Computed values

Formula & Symmetry & Functional & Remark & Mixing energy relative to LiNbO$_3$ and LiTaO$_3$ in the R$\bar{3}$ structure [meV atom⁻¹] \\
\hline
NbTaLi$_2$O$_6$ & R3 & HSE03 & doubtful: it includes the strain energy of another functional's geometry & 1.106 \\